As2PSb3Sc6 in C2/m, monoclinic / DFT-r2SCAN / crystallographic density Dx: 5.012 g/cm3 / mean nearest-neighbour distance: 2.764 Å / length of lattice vector a: 6.872 Å / unit-cell parameter b: 11.89 Å / c: 6.999 Å / lattice angle β of the conventional cell: 109.1 degrees
CoCu6Ni6Rh in Pm, monoclinic / DFT-PBEsol / crystallographic density Dx: 9.553 g/cm3 / mean nearest-neighbour distance: 2.469 Å / length of lattice vector a: 4.322 Å / unit-cell parameter b: 2.513 Å / c: 14.41 Å / lattice angle β of the conventional cell: 96.05 degrees
SSe3Sr6Te2 in C2/m, monoclinic / DFT-HSE06 / crystallographic density Dx: 4.472 g/cm3 / mean nearest-neighbour distance: 3.131 Å / length of lattice vector a: 19.67 Å / unit-cell parameter b: 4.503 Å / c: 9.043 Å / lattice angle β of the conventional cell: 103.3 degrees
Co4GeSi3W2 in Amm2, orthorhombic / DFT-r2SCAN / crystallographic density Dx: 10.17 g/cm3 / mean nearest-neighbour distance: 2.292 Å / length of lattice vector a: 4.998 Å / unit-cell parameter b: 4.996 Å / c: 9.943 Å / mean interatomic distance between silicon and its 5 nearest neighbouring atoms: 2.217 Å
Ag2Ca2LaTe6Y in C2/m, monoclinic / DFT-r2SCAN / crystallographic density Dx: 5.746 g/cm3 / mean nearest-neighbour distance: 2.930 Å / length of lattice vector a: 14.62 Å / unit-cell parameter b: 4.391 Å / c: 11.63 Å / lattice angle β of the conventional cell: 93.55 degrees
Hg2Mg2STe3 in Pm, monoclinic / DFT-PBEsol / crystallographic density Dx: 5.743 g/cm3 / mean nearest-neighbour distance: 2.676 Å / length of lattice vector a: 7.656 Å / unit-cell parameter b: 4.481 Å / c: 14.85 Å / lattice angle β of the conventional cell: 101.1 degrees
Ag2As5BiSi4 in P1, triclinic / DFT-r2SCAN / crystallographic density Dx: 5.333 g/cm3 / mean nearest-neighbour distance: 2.410 Å / length of lattice vector a: 6.939 Å / unit-cell parameter b: 6.985 Å / c: 7.059 Å / mean interatomic distance between arsenic and its 4 nearest neighbouring atoms: 2.456 Å
EuIn2O4 in C2/m / DFT-PBEsol / crystallographic density Dx: 6.898 g/cm3 / mean nearest-neighbour distance: 2.143 Å / mean interatomic distance between europium and its 6 nearest neighbouring atoms: 2.409 Å